Computed values

| crystal | system | functional | remark | Co 2p3/2 binding energy (referenced to the Fermi level, calibrated to one measured line) [eV] |
|---|---|---|---|---|
| bare CoSi2(111), ending in a Si-Co-Si trilayer | surface Co atom (bonded to 7 Si, and to Mo of the adsorbate; 0.7 Å below the adsorbate-free surface's top heavy atom) beside intact adsorbed MoCl5, coverage 0.91 per nm² | PBEsol ΔSCF on r2SCAN+rVV10 geometries | its lab check passed, but had no case like this; its calibration, in a metal, may not carry over; at best metastable, as a reacted form is lower | 778.61 |